Simulation summary

rhombohedral arsenic(III) sulfide (As₂S₃) (R3̄m, no. 166), temperature: 600, bands: hse06, doping: 21 by Boltzmann transport with scattering in proportion to the density of states (r2SCAN's bands fitted to HSE06's, with spin-orbit coupling) => Seebeck coefficient at 600 K and an electron concentration of 10²¹ cm⁻³ with a scattering rate proportional to the density of states -21 μV/K, thermoelectric power for 10²¹ holes/cm³ at 600 K assuming a relaxation time inversely proportional to the density of states 92 μV/K
Co2Ge3Te3 (R-3), temperature: 600, bands: hse06, doping: 21 by Boltzmann transport with scattering in proportion to the density of states (r2SCAN's bands fitted to HSE06's, with spin-orbit coupling) => Seebeck coefficient at 600 K and an electron concentration of 10²¹ cm⁻³ with a scattering rate proportional to the density of states -87 μV/K, thermoelectric power for 10²¹ holes/cm³ at 600 K assuming a relaxation time inversely proportional to the density of states -41 μV/K
beta-PtO2 (Pnnm), temperature: 600, doping: 21 by scattering in proportion to the density of states in r2SCAN with spin-orbit coupling => Seebeck coefficient at 600 K and an electron concentration of 10²¹ cm⁻³ with a scattering rate proportional to the density of states -219 μV/K, thermoelectric power for 10²¹ holes/cm³ at 600 K assuming a relaxation time inversely proportional to the density of states 168 μV/K
orthorhombic PbSr₂RaTe₄ (Cmmm, no. 65), temperature: 600, doping: 21 by scattering in proportion to the density of states in r2SCAN with spin-orbit coupling => Seebeck coefficient at 600 K and an electron concentration of 10²¹ cm⁻³ with a scattering rate proportional to the density of states -20 μV/K, thermoelectric power for 10²¹ holes/cm³ at 600 K assuming a relaxation time inversely proportional to the density of states 119 μV/K
α-germanium monosulfide by Boltzmann transport with scattering in proportion to the density of states (r2SCAN's bands fitted to HSE06's, with spin-orbit coupling) => Seebeck coefficient at 600 K and an electron concentration of 10²¹ cm⁻³ with a scattering rate proportional to the density of states -65 μV/K, thermoelectric power for 10²¹ holes/cm³ at 600 K assuming a relaxation time inversely proportional to the density of states 57 μV/K
monoclinic TaAgCa₂O₆ (P2₁/m, no. 11) by Boltzmann transport with scattering in proportion to the density of states (r2SCAN's bands fitted to HSE06's, with spin-orbit coupling) => Seebeck coefficient at 600 K and an electron concentration of 10²¹ cm⁻³ with a scattering rate proportional to the density of states -77 μV/K, thermoelectric power for 10²¹ holes/cm³ at 600 K assuming a relaxation time inversely proportional to the density of states 130 μV/K
rhombohedral Sn₈Ni₆Co₃Ti₈Li₃ (R3m, no. 160), temperature: 600, bands: hse06, doping: 21 by Boltzmann transport with scattering in proportion to the density of states (r2SCAN's bands fitted to HSE06's, with spin-orbit coupling) => Seebeck coefficient at 600 K and an electron concentration of 10²¹ cm⁻³ with a scattering rate proportional to the density of states -120 μV/K, thermoelectric power for 10²¹ holes/cm³ at 600 K assuming a relaxation time inversely proportional to the density of states 105 μV/K
cubic AgCs₄Cl₃ (Pm3̄m, no. 221), temperature: 600, bands: hse06, doping: 21 by Boltzmann transport with scattering in proportion to the density of states (r2SCAN's bands fitted to HSE06's, with spin-orbit coupling) => Seebeck coefficient at 600 K and an electron concentration of 10²¹ cm⁻³ with a scattering rate proportional to the density of states -119 μV/K
monoclinic silver diphosphide (AgP₂) (P2₁/c, no. 14), temperature: 600, bands: hse06, doping: 21 by Boltzmann transport with scattering in proportion to the density of states (r2SCAN's bands fitted to HSE06's, with spin-orbit coupling) => Seebeck coefficient at 600 K and an electron concentration of 10²¹ cm⁻³ with a scattering rate proportional to the density of states 7 μV/K, thermoelectric power for 10²¹ holes/cm³ at 600 K assuming a relaxation time inversely proportional to the density of states 6 μV/K
rhombohedral IOCl (R3̄, no. 148) by Boltzmann transport with scattering in proportion to the density of states (r2SCAN's bands fitted to HSE06's, with spin-orbit coupling) => Seebeck coefficient at 600 K and an electron concentration of 10²¹ cm⁻³ with a scattering rate proportional to the density of states -31 μV/K, thermoelectric power for 10²¹ holes/cm³ at 600 K assuming a relaxation time inversely proportional to the density of states 92 μV/K
monoclinic Co₅Ta₂Ti₃Li₃Ge₅ (C2, no. 5) by Boltzmann transport with scattering in proportion to the density of states (r2SCAN's bands fitted to HSE06's, with spin-orbit coupling) => Seebeck coefficient at 600 K and an electron concentration of 10²¹ cm⁻³ with a scattering rate proportional to the density of states -120 μV/K, thermoelectric power for 10²¹ holes/cm³ at 600 K assuming a relaxation time inversely proportional to the density of states 130 μV/K
cubic CaTe₂ (Pa3̄, no. 205), temperature: 600, bands: hse06, doping: 21 by Boltzmann transport with scattering in proportion to the density of states (r2SCAN's bands fitted to HSE06's, with spin-orbit coupling) => Seebeck coefficient at 600 K and an electron concentration of 10²¹ cm⁻³ with a scattering rate proportional to the density of states -171 μV/K, thermoelectric power for 10²¹ holes/cm³ at 600 K assuming a relaxation time inversely proportional to the density of states 181 μV/K
cubic IrPTe (P2₁3, no. 198), temperature: 600, bands: hse06, doping: 21 by Boltzmann transport with scattering in proportion to the density of states (r2SCAN's bands fitted to HSE06's, with spin-orbit coupling) => Seebeck coefficient at 600 K and an electron concentration of 10²¹ cm⁻³ with a scattering rate proportional to the density of states -9 μV/K, thermoelectric power for 10²¹ holes/cm³ at 600 K assuming a relaxation time inversely proportional to the density of states 13 μV/K
Cs2PtTe2 (Immm), temperature: 600, bands: hse06, doping: 21 by Boltzmann transport with scattering in proportion to the density of states (r2SCAN's bands fitted to HSE06's, with spin-orbit coupling) => Seebeck coefficient at 600 K and an electron concentration of 10²¹ cm⁻³ with a scattering rate proportional to the density of states -80 μV/K, thermoelectric power for 10²¹ holes/cm³ at 600 K assuming a relaxation time inversely proportional to the density of states 79 μV/K
cubic copper(I) oxide (Cu₂O) (Fd3̄m, no. 227), temperature: 600, bands: hse06, doping: 21 by Boltzmann transport with scattering in proportion to the density of states (r2SCAN's bands fitted to HSE06's, with spin-orbit coupling) => Seebeck coefficient at 600 K and an electron concentration of 10²¹ cm⁻³ with a scattering rate proportional to the density of states -35 μV/K, thermoelectric power for 10²¹ holes/cm³ at 600 K assuming a relaxation time inversely proportional to the density of states 54 μV/K
delafossite cuprous aluminate (R3̄m, no. 166), temperature: 600, bands: hse06, doping: 21 by Boltzmann transport with scattering in proportion to the density of states (r2SCAN's bands fitted to HSE06's, with spin-orbit coupling) => Seebeck coefficient at 600 K and an electron concentration of 10²¹ cm⁻³ with a scattering rate proportional to the density of states -4 μV/K, thermoelectric power for 10²¹ holes/cm³ at 600 K assuming a relaxation time inversely proportional to the density of states 287 μV/K